First-principles data

With rev-vdW-DF2, we obtain for a single Au adatom on bare tetragonal W2N(001), of the β-Mo2N type (remark: the surface is metastable, as it has a lower form) a nearest W neighbor distance in the transition-state geometry of the most favorable hop of 2.53 Å, an adatom height at the transition state of the easiest hop, relative to the clean surface's outermost atom of 2.34 Å, a Bader charge at the transition state of the lowest-barrier hop of -0.48 e and an unsigned Hirshfeld spin moment of the adatom in the transition state for the easiest hop of 0.00 μB.

Calculations on a Zn atom (bonded to 5 O; to 4 O without the defect; 2.74 Å from the defect) at interstitial H (charge -1; as a hydroxyl; nearest metals Zn at 2.3 Å, Zn at 2.6 Å, Zn at 2.6 Å, Zn at 2.6 Å and Zn at 2.7 Å) in amorphous In-Zn oxide (In:Zn = 1:2) with LAK on r2SCAN geometries (remark: such values missed their lab check; a learned potential made the glass; it may ionize in a larger cell; metals trap two of the electrons, and in HSE06 such forms are almost never as stable as charge +1) yield a ⁶⁷Zn quadrupole coupling C_Q (eQV_zz/h) of 21.0 MHz.